crystal; space group; theory; bulk modulus B0 [GPa]
W3TaN6; P63/mcm; r²SCAN; 275
Cd2P5; F-43m; r²SCAN; 53
Mg11Ba6F34; P-1; r²SCAN; 67
V7NbO20; P1; r²SCAN; 32